First-principles data

S substituting for C (next to 6 V) in NbVC (P3m1) (1 in 12) was studied in GGA-PBEsol, where its N(E) within ~0.4 eV of EF equals 0.626 states/eV per atom. Within r2SCAN+SOC, Ta7GeCo4 (Imma, #74) (dopants on mutually distant sites) (remark: doubtful: the average over energy may be far from the value at the Fermi level itself, and can even change the other way) is found to have a N(E) within ~0.4 eV of EF of 0.846 states/eV per atom. The point defect Li_Pd (site 5 of 7) in Pd13Ag3 (Amm2, #38) (substitution level 1/26) was studied in r2SCAN+D3(BJ)-ATM, where its N(E) within ~0.4 eV of EF equals 1.253 states/eV per atom. Within r2SCAN meta-GGA, the point defect Mn_Sc (site 1 of 3) in MgSc5 (P-6m2, #187) (substitution level 1/20) is found to have a N(E) within ~0.4 eV of EF of 1.105 states/eV per atom, a spin polarisation in the vicinity of the Fermi level of 3.33 %, a M_tot per cell of 7.61 μ_B and a maximum local spin moment of 4.067 μ_B. SnSi6CGe6 (P1) was studied in rMS-RPBEl, where its N(E) within ~0.4 eV of EF equals 0.070 states/eV per atom. Within GGA-PBEsol, the neutral point defect Cu_i in La2Ir4CuGa3 (P-4m2, #115) (30 atoms per supercell) (remark: doubtful: the average over energy may be far from the value at the Fermi level itself, and can even change the other way) is found to have a N(E) within ~0.4 eV of EF of 0.453 states/eV per atom. ZnCu4NiSe8 (R3m, #160) was studied in r2SCAN meta-GGA, where its N(E) within ~0.4 eV of EF equals 0.737 states/eV per atom and its mixing energy relative to Zn5NiSe8 and Cu5NiSe8 in the F-43m structure equals 3.666 meV per atom. The neutral point defect V_Pd in SrPdMnGe2 (I-4m2, #119) (25 atoms per supercell) was studied in vdW-DF-C09, where its N(E) within ~0.4 eV of EF equals 0.557 states/eV per atom, its spin polarisation in the vicinity of the Fermi level equals 10.58 %, its M_tot per cell equals 15.99 μ_B and its maximum local spin moment equals 3.343 μ_B. A neutral Mg vacancy in MgPd5Te (P4/mmm) (28-atom cell) was studied in r2SCAN+SOC, where its N(E) within ~0.4 eV of EF equals 0.373 states/eV per atom. Within DFT-LDA, the point defect Pt_Si in CaF2-type CoSi2 (substitution level 1/16) is found to have a N(E) within ~0.4 eV of EF of 0.376 states/eV per atom. Sn substituting for Sb in SrCu2AsSb (P4/nmm) (1 in 8) was studied in HSE06 hybrid DFT, where its N(E) within ~0.4 eV of EF equals 0.290 states/eV per atom. Within GGA-PBEsol, the neutral point defect Mg_Sn (5-fold site) in Sr2Mg4Sn3Bi (P-4m2, #115) (30 atoms per supercell) is found to have a N(E) within ~0.4 eV of EF of 0.294 states/eV per atom. Within GGA-PBEsol, Mn2Pd3Ag6 (C2/m, #12) is found to have a N(E) within ~0.4 eV of EF of 0.399 states/eV per atom, a spin polarisation in the vicinity of the Fermi level of -27.85 % and a maximum local spin moment of 4.059 μ_B. The neutral point defect V_In (site 1 of 2) in Ti5AuIn4 (P4/mmm, #123) (40 atoms per supercell) was studied in optPBE-vdW, where its N(E) within ~0.4 eV of EF equals 1.036 states/eV per atom. Within mBEEF, a neutral N vacancy (site 2 of 4) in Ga2Al3N4P (R3m) (30-atom cell) is found to have a N(E) within ~0.4 eV of EF of 0.126 states/eV per atom. The point defect Zr_Sc in BaSc2Pt2 (I4/mmm, #139) (substitution level 1/10) was studied in HSE06 hybrid DFT (remark: doubtful: the average over energy may be far from the value at the Fermi level itself, and can even change the other way), where its N(E) within ~0.4 eV of EF equals 0.694 states/eV per atom. Fe substituting for Ni in W6PtNi (P4/mmm) (1 in 4) was studied in GGA-PBEsol, where its N(E) within ~0.4 eV of EF equals 0.832 states/eV per atom, its spin polarisation in the vicinity of the Fermi level equals -3.62 % and its maximum local spin moment equals 1.646 μ_B. Within BEEF-vdW, Sr2IrNi (R3m, #160) is found to have a N(E) within ~0.4 eV of EF of 1.201 states/eV per atom. The neutral point defect C_N (next to 6 Nb) in Ta3Nb2C2N3 (P3m1, #156) (40 atoms per supercell) was studied in GGA-PBEsol, where its N(E) within ~0.4 eV of EF equals 0.467 states/eV per atom. Within HSE06 hybrid DFT, the point defect Hg_Al (site 2 of 6) in AgCu3Al6 (P3m1, #156) (substitution level 1/18) is found to have a N(E) within ~0.4 eV of EF of 0.251 states/eV per atom. Sn3InGe11C3 (P1, #1) (middle impurity pair) was studied in r2SCAN meta-GGA, where its N(E) within ~0.4 eV of EF equals 0.128 states/eV per atom. Within r2SCAN+SOC, the neutral point defect V_Cr in HfCrAl6 (P4/mmm, #123) (32 atoms per supercell) is found to have a N(E) within ~0.4 eV of EF of 0.299 states/eV per atom, a M_tot per cell of 5.487 μ_B, a maximum local spin moment of 2.787 μ_B and a maximum magnitude of the site-projected orbital moment of 0.006 μ_B. Within HSE06 hybrid DFT, the point defect Ir_Pt (next to 6 Al, 2 Ni and 4 Pt) in Pt3NiAl2 (C2/m, #12) (substitution level 1/18) is found to have a N(E) within ~0.4 eV of EF of 0.288 states/eV per atom. Within r2SCAN+SOC, the neutral point defect Rh_V in VRh3 (P6_3/mmc, #194) (24 atoms per supercell) is found to have a N(E) within ~0.4 eV of EF of 0.851 states/eV per atom.